First-principles data

crystal	space group	system	functional	remark	result
KLiMgO2	C2/m	neutral Mg vacancy, 30-atom cell	DFT (PBEsol)	-	net spin moment of the cell 2 μB; largest spin moment on one atom 0.430 μB
rhombohedral Ba3V2O8 (barium orthovanadate)	R-3m	Ti(V), 1 in every 4 substituted	DFT (r2SCAN)	-	net spin moment of the cell 1 μB; largest spin moment on one atom 0.323 μB
HP2-silicon disulfide	P21/c	Fe(Si) (site 2 of 3), 1 in every 12 substituted	BEEF-vdW	-	net spin moment of the cell 2.001 μB; largest spin moment on one atom 1.559 μB
monoclinic Ga2Ca5N4	P21/c	Sc(Ca) (site 3 of 3), 1 in every 20 substituted	r2SCAN+rVV10	doubtful: the moment doesn't fit the electron count, so bands are partly filled on this k-mesh	net spin moment of the cell 2.705 μB; largest spin moment on one atom 0.054 μB
β-germanium nitride	-	Mn(Ge), 1 in every 18 substituted	MS0	-	net spin moment of the cell 3 μB; largest spin moment on one atom 2.623 μB
monoclinic lanthanum oxyorthosilicate	-	Ca(La) (8-fold site), 1 in every 8 substituted	r2SCAN+rVV10	-	net spin moment of the cell 1 μB; largest spin moment on one atom 0.642 μB
orthorhombic NbLaMg2N4	Pmn21	Se(N) (site 3 of 3), 1 in every 16 substituted	optB88-vdW	-	net spin moment of the cell 0.999 μB; largest spin moment on one atom 0.389 μB
rhombohedral LiSbF6 (lithium hexafluoroantimonate)	R-3	Hg(Li), 1 in every 4 substituted	PBEsol+SOC	-	net spin moment of the cell 0.925 μB; largest spin moment on one atom 0.427 μB; largest orbital moment on one atom, in size 0.001 μB
L12 Fe3Ge	-	Mo(Ge), 1 in every 8 substituted	DFT (r2SCAN)	doubtful: the k-mesh, or the interpolation on it, may be too coarse	net spin moment of the cell 60.5 μB
rhombohedral AlCoIrTa	R3m	Cd(Al), 1 in every 8 substituted	MS1	doubtful	net spin moment of the cell 0.191 μB; largest spin moment on one atom 1.656 μB
bridgmanite (MgSiO3)	Pnma	Br substituting for O (4-fold site), 1 in 24	DFT (LDA)	-	net spin moment of the cell 0.924 μB; largest spin moment on one atom 0.142 μB
cubic AlCoMn2	F-43m	Zn(Mn) (next to 4 Co and 4 Mn), 1 in every 16 substituted	r2SCAN+rVV10	-	net spin moment of the cell 59 μB; largest spin moment on one atom 3.592 μB